When substitutional Ni on the La site (Ni(La)) in A-type La2O3 (charge -1, spin 1, about C3v symmetry, nucleus: O with 1 Ni at 2.00 Å and 3 La at 2.33 Å, 2.0 Å from the atom with the most spin) is calculated with r2SCAN on HSE06 geometries, the ¹⁷O quadrupolar coupling constant C_Q is -3.47 MHz and the integrated spin magnetization in the atom's Voronoi volume is 0.088 electrons.

When an H that isn't a hydroxyl's at an O vacancy holding one H (charge 0; with one electron trapped on metals) in amorphous InGaZnO_x (In/Ga/Zn molar ratio 1/3/2) is calculated with LAK on r2SCAN geometries (remark: not checked against measurements; a learned potential made the glass; such forms are almost never the stable ones; some sites may ionize in a larger cell; some sites have a separate and much higher structure than the next lower charge's), the a_iso(¹H), mean of 7 sites with 1 Ga and 1 Zn bonded is 73 MHz and the a_iso(¹H), mean of 3 sites with 1 In and 1 Ga bonded is 102 MHz.

When an O atom (bonded to 3 Zn; 2.81 Å from the defect) at an O vacancy with one H 3.9 Å away (charge -1; as H on metal; the missing O was bonded to 1 Ga and 3 Zn; the metals nearest to the vacant site are Zn at 1.5 Å, Zn at 1.6 Å, Zn at 1.8 Å, Zn at 2.0 Å and Zn at 3.3 Å) in a-Ga-Zn-O (cation ratio Ga:Zn = 1:2) is calculated with HSE06 on r2SCAN geometries (remark: such values missed their lab check; a learned potential made the glass; metals trap two of the electrons, and in HSE06 such forms are almost never as stable as charge +1), the ¹⁷O QCC (C_Q) is 4.51 MHz.

We ran ωB97M-V/SMD//B3LYP-D4 on the aqueous cleavage of the Sn-O bond of Sn(CH3)2(OH)-OSn(OH)2CH3 (a cluster model of a tin-oxo resist) by acid hydrolysis with H3O⁺ (3 further explicit waters, etchant at 1 mol/L, hydrolysis) (remark: this method missed its lab check; no saddle was found, so a constrained structure stands in for it; includes the metal's uptake of water; the metal may hold too few waters; forms with a further bridge, which can be much lower, were left out) and found that its ΔG_TS relative to the free reactants for Sn–O bond scission at 25 °C is 0.3 kJ/mol.

When a shorted capacitor of polar (Pca21) ZrO2 (001) between Ti-ended TiN(111) electrodes (8 cation planes thick, rock-salt TiN strained to fit the film, abrupt single-domain model, polarization counted from cubic fluorite, with 1 O added for each outermost cation at its top interface, polarized toward the top interface) is calculated with RPBE on r2SCAN+rVV10 geometries (remark: not checked against measurements), the out-of-plane electric field E_z inside the film (negative if antiparallel to P) is 1.2 MV/cm.

We ran HSE06 ΔSCF on r2SCAN geometries on Te on O's site in β-Ga2O3 in C2/m (charge +2, on the O site with 3 Ga at 1.84 to 1.94 Å, atom: Ga with 5 O at 1.91 to 2.15 Å and 1 Te at 2.53 Å, 2.5 Å from the defect) (remark: such values missed their lab check, which had only other elements) and found that its gallium 2p core-electron binding energy minus its value at the same site in the defect-free lattice is 0.55 eV and its Ga 2p BE shift referenced to the mean over Ga sites in the pristine host is 0.50 eV.

We ran rev-vdW-DF2 on Ti(cyclo[CCHCHCHCH]) adsorbed on Al-terminated γ-TiAl(110) precovered with 15.3 Al per nm² (1.37 nm² cell) (remark: this method missed its lab check on clean surfaces; the surface itself rearranges; the layer rearranges into a higher form than its reference, and a lower one may exist) and found that its E_f [reference phases: Ti(s), CH4(g), H2(g)] is 3.85 eV and its ΔΔE_ads vs. clean surface (positive = weaker binding) is -0.78 eV.

When gaseous Sn(NH2)4 (name: tetraamidotin) is calculated with binary-encounter-Bethe (BEB) theory on G0W0 levels//ωB97X-D3(BJ) (remark: not checked against measurements), the electron ionization (EI) cross-section peak energy is 73 eV.

We ran transition-state theory with Eckart tunneling on r2SCAN-D4//ωB97X-D3(BJ) on the gas-phase reaction of tetracarbonyl(cyclopentadienyl)tantalum with HCOOH to form Ta(HCOO)(CO)4 and cyclopentadiene (remark: the same calculation in ωB97M-V missed its lab check on rates) and found that its log10 k_HPL at 100 °C (k in cm³/molecule/s) is -30.8, its log10 k_HPL at 200 °C (k in cm³/molecule/s) is -27.6, its log10 k_HPL at 300 °C (k in cm³/molecule/s) is -25.4 and its log10 k_HPL at 400 °C (k in cm³/molecule/s) is -23.8.

When Cu3Sn in Pmmn (D0a structure, axes b < c < a, in shear on (010) along [100], other stresses relaxed) is calculated with r²SCAN, the elastic strain energy per atom at a shear strain of 1.4% is 0.5 meV per atom, the elastic strain energy per atom at a shear strain of 3.5% is 3.2 meV per atom, the elastic strain energy per atom at a shear strain of 7% is 12.3 meV per atom, the elastic strain energy per atom at a shear strain of 10.5% is 26.1 meV per atom, the elastic strain energy per atom at a shear strain of 14% is 42.9 meV per atom and the elastic strain energy per atom at a shear strain of 17.5% is 60.1 meV per atom.

When gaseous Pd(OH)(dmap) (name: (1-dimethylamino-2-propoxo)(hydroxo)palladium) is calculated with B2GP-PLYP-D3(BJ)//ωB97X-D3(BJ) (remark: not checked against measurements; the ion is at best metastable), the IP_ad is 7.60 eV.

When a Br atom (bonded to Br) of intact adsorbed Br2 on clean α-Al2O3(0001) surface (coverage 0.73 per nm²) is calculated with HSE06 ΔSCF on r2SCAN+rVV10 geometries (remark: not checked against measurements; less sure, as electrons probably drifted into a level that the hole pulls down; a charge-transfer final state, so the main line may lie higher), the ΔBE(Br 3d5/2) vs. Br bonded to Br in Br2(g) is -2.44 eV.

When the Li–S complex (Li(Al)–S(N)) in w-AlN (charge 0, spin 1/2, about Cs symmetry, nucleus: N with 4 Al at 1.89 to 1.90 Å, 2.88 Å from the atom with the most spin) is calculated with HSE, the principal component of A(¹⁴N) with the smallest absolute value is 0.43 MHz, the intermediate-magnitude principal value of the ¹⁴N hyperfine tensor is 0.47 MHz, the ¹⁴N HFC tensor principal value of greatest magnitude is 6.72 MHz and the core-polarization contribution to the ¹⁴N isotropic hyperfine coupling constant is -1.91 MHz.

When an O atom (bonded to 3 In and 1 Zn; 2.89 Å from the defect) at an O vacancy (charge +2; the missing O was bonded to 2 In and 2 Zn; nearest metals Zn at 2.3 Å, Zn at 2.4 Å, In at 2.5 Å, In at 2.6 Å and Zn at 2.9 Å) in a-In-Zn-O (cation ratio In:Zn = 1:3) is calculated with HSE06 on r2SCAN geometries (remark: such values missed their lab check; a learned potential made the glass), the ¹⁷O QCC (C_Q) is 3.50 MHz.

When S on C's site next to S on C's site in 4H-SiC in P63mc (4H polytype, charge +1, spin 1/2, on the hexagonal site of C and the quasi-cubic site of C, about Cs symmetry, nucleus: C with 4 Si at 1.84 to 1.89 Å, 1.84 Å from the atom with the most spin) is calculated with PBEsol on HSE06 geometries, the carbon-13 contact hyperfine coupling is 34.1 MHz, the anisotropic ¹³C HFC A_aniso (A∥ = A_iso + 2A_aniso) is 1.18 MHz and the integrated spin magnetization in the atom's Voronoi volume is 0.029 electrons.

When an O atom (bonded to 3 In and 1 Ga; 3.51 Å from the defect) at interstitial H (charge -1; as H on metal; nearest metals Ga at 1.5 Å, Ga at 2.5 Å, Ga at 2.7 Å, In at 2.9 Å and In at 3.2 Å) in amorphous InGaZnO_x (In/Ga/Zn molar ratio 2/3/1) is calculated with r²SCAN (remark: such values missed their lab check; a learned potential made the glass; usually not the lowest form at this charge), the ¹⁷O QCC (C_Q) is 2.14 MHz and the η (EFG) is 0.62.

We ran HSE06 ΔSCF on r2SCAN geometries on an O atom (of a hydroxyl; neighbours Ga at 2.03 Å (which has 5 O), In at 2.22 Å (6 O), In at 2.23 Å (5 O); H at 0.963 Å; 0.96 Å from the defect) at interstitial H (charge +1; as a hydroxyl; nearest metals Zn at 2.4 Å, Ga at 2.5 Å, Ga at 2.5 Å, In at 2.7 Å and In at 2.8 Å) in amorphous InGaZnO_x (In/Ga/Zn molar ratio 1/4/1) (remark: a learned potential made the glass; without the cell's charged background, about 0.2 eV higher per unit of positive charge) and found that its O 1s binding energy relative to the average for oxygen in the defect-free film is 1.72 eV.

When an In atom (bonded to 4 O; 3.60 Å from the defect) at an O vacancy (charge 0; the missing O was bonded to 4 In; nearest metals In at 1.9 Å, In at 2.0 Å, In at 2.4 Å, In at 2.5 Å and In at 3.6 Å) in amorphous In2O3 is calculated with LAK on r2SCAN geometries (remark: such values missed their lab check, which had only other elements; a learned potential made the glass; it may ionize in a larger cell), the ¹¹⁵In quadrupolar coupling constant C_Q is 259 MHz.

We ran r²SCAN on grain-boundary Cr in bcc Mo, S3 (111)[1-10] symmetric tilt boundary (substituting on the most open Mo site, one solute atom per 0.69 nm²) (remark: this method missed its lab check) and found that its dopant or impurity segregation energy, bulk Mo substitutional site as zero (negative if trapped) is -0.21 eV.

We ran r2SCAN+rVV10 in VASP on ZrCl4 adsorbate on the clean (10-10) surface of ruthenium (coverage 1.09 per nm², intact) (remark: this method missed its lab check) and found that its adsorption energy (negative if bound) is -4.72 eV.

We ran PBEsol on HSE06 geometries on the Sr–Li complex (Sr(Hf)–Li(i)) in baddeleyite-type HfO2 (charge 0, spin 1/2, about C1 symmetry, nucleus: Hf with 7 O at 2.02 to 2.21 Å, 2.2 Å from the atom with the most spin) (remark: this charge is never the stable one; the isotropic part lacks core polarization) and found that its ¹⁷⁷Hf isotropic hyperfine parameter a_iso is -8.63 MHz and its dipolar ¹⁷⁷Hf hyperfine coupling constant T (A∥ = a_iso + 2T) is -0.24 MHz.

When a C atom (bonded to 3 H and C) of intact adsorbed EtCOOH on bare Co(0001) (coverage 1.19 per nm²) is calculated with r2SCAN on r2SCAN+rVV10 geometries (remark: the hole is probably overscreened in this small cell), the C Bader charge (core-hole state, incl. hole charge) is -1.14 e and the number of electrons gained by the adsorbate on core-hole formation from Bader analysis, which overestimates the charge transfer is 0.43.

We ran GGA-PBEsol on diffusion of the interstitial B along the (112)[1-10] symmetric tilt grain boundary in C11b WSi2 (remark: not checked against measurements) and found that its defect formation energy at the boundary minus that of the same defect in bulk WSi2 is -1.99 eV.

When P on Si's site near the interface of SiO2 on Si(001) (model 3) (1.5 Å into the amorphous SiO2 from interface 2, at a site bonded to 4 O) is calculated with HSE (remark: one site in one model; one charge is only metastable; includes a wider rearrangement of the stack; this method missed its lab check; includes rebonding), the vertical CTL (0 → +1) referenced to the Si VBM is 0.23 eV, the reorganization energy in the final charge state, q = 0 → +1 is 1.30 eV and the mass-weighted atomic displacement on charge capture or emission, ΔQ (+1/0) is 14.7 amu^½ Å.

We ran HISS on C_i near the a-SiO2/a-InGaZnO4 interface (1.4 Å into the amorphous InGaZnO4 from interface 2, bonded to 1 Ga + 2 O at charge +2, bonded to 2 O + 1 Zn at charge 0) (remark: one site in one model; shallow levels aren't counted; includes a wider rearrangement of the stack; the defect moves or rebonds away from this site) and found that its stable charge state q at E_F = E_V (amorphous InGaZnO4) is 2 e and its most stable charge state when E_F lies at the CBM of a-InGaZnO4 is 0.00 e.

We ran transition-state theory with Eckart tunneling on ωB97M-V//ωB97X-D3(BJ) on the gas-phase conversion of RuO(OH)F3 to RuO(OH)2F2 via protonolysis by H2O with release of HF (remark: this method missed its lab check on rates) and found that its log10 k_HPL at 100 °C (k in cm³/molecule/s) is -16.1, its log10 k_HPL at 200 °C (k in cm³/molecule/s) is -15.7, its log10 k_HPL at 300 °C (k in cm³/molecule/s) is -15.4 and its log10 k_HPL at 400 °C (k in cm³/molecule/s) is -15.2.

We ran r²SCAN on BAs in F-43m (in uniaxial strain normal to (110), lateral lattice held) and found that its volume change at 1.2% tensile strain is 1.2 %, its volume change at 3% tensile strain is 3.0 %, its volume change at 6% tensile strain is 6.0 %, its volume change at 9% tensile strain is 9.0 %, its volume change at 12% tensile strain is 12.0 % and its volume change at 15% tensile strain is 15.0 %.

When the band of the Zr-F stretch of F bonded to two Zr (mixed with the antisymmetric Zr-F stretch of F bonded to three Zr; the higher in wavenumber of 2 such; 8 modes per cell) on fluorinated monoclinic ZrO2(-111), with 18.0 F per nm² (1.3 nm² cell) is calculated with rev-vdW-DF2 (remark: not checked against measurements; less sure, as it couples to atoms that were held), the IR intensity per cell with the field normal to the surface is 57 km/mol.

We ran LAK on r2SCAN geometries on a Ga atom (bonded to 5 O; 2.73 Å from the defect) at interstitial H (charge -1; as a hydroxyl; nearest metals Zn at 2.4 Å, Zn at 2.6 Å, Ga at 2.7 Å, In at 2.7 Å and In at 3.0 Å) in amorphous InGaZnO_x (In/Ga/Zn molar ratio 3/2/1) (remark: such values missed their lab check; a learned potential made the glass; metals trap two of the electrons, and in HSE06 such forms are almost never as stable as charge +1; includes a lasting rearrangement of the glass) and found that its ⁷¹Ga quadrupolar coupling constant C_Q is 8.8 MHz.

We ran RPBE ΔSCF on r2SCAN+rVV10 geometries on an N atom (bonded to N and O, and to Cu of the surface) of intact adsorbed N2O on uncovered (100) face of copper (coverage 0.99 per nm²) (remark: not checked against measurements; at best metastable, as a reacted form is lower) and found that its core-level N 1s binding-energy shift (relative to N bonded to N and O in gaseous N2O, after adding the adsorbate-free surface's work function) is -8.04 eV.

When a slab model of the orthorhombic Pca21 HfO2 (111) surface (free-standing, 6 cation layers) (polar axis c, with 1 × (OH⁻ added on the positive face and H⁺ added on the negative face), doped with 2 Gd for Hf and 1 O vacancy per 45 Å² cell, dopants in the middle layers) is calculated with one-shot HSE06 on r2SCAN+rVV10 orbitals and geometries (remark: not checked against measurements; the doped film is only metastable; sensitive to the arrangement of H; the k-mesh can miss a band edge; 4f levels left out), the ionization energy at the positive polar face is 7.30 eV, the VBM depth below the vacuum level of the negative polar face is 6.70 eV, the electron affinity of the positive polar surface is 1.67 eV, the electron affinity E_vac − E_C on the side with negative bound polarization charge is 1.07 eV and the theoretical VBM–CBM gap (counting any surface states) is 5.63 eV.

When the gas-phase reaction CF2C(OH)CHC(CF3)OH → CF2CCHC(CF3)O + H2O is calculated with r2SCAN+rVV10//PBE0-D3(BJ) (remark: the same calculation in ωB97M-V missed its lab check on main-group barriers), the single-step activation enthalpy at 298 K is 166.2 kJ/mol.